Pt3Zn5 [#25], +1.5% biaxial strain in the (001) plane | GGA-PBE | longest center-to-vertex distance in the Zn coordination polyhedron: 2.927 Å | strain perpendicular to the (001) plane: -1.397 %
β-NaFeO2-type ZnGeN2, +2% biaxial strain in the (001) plane | GGA-PBE | longest center-to-vertex distance in the Zn coordination polyhedron: 2.111 Å | strain perpendicular to the (001) plane: -0.905 %
ordered Cd0.25Zn0.75O [#8], at 8 GPa | GGA-PBE | longest center-to-vertex distance in the Zn coordination polyhedron: 2.012 Å | volume change: -5.928 %